First-principles data

Compound	Symmetry	Case	Method	Ionization potential (IP) [eV]
Sr2P2O7	C2/m	(110) surface, 5.7 Å film	HSE06	6.45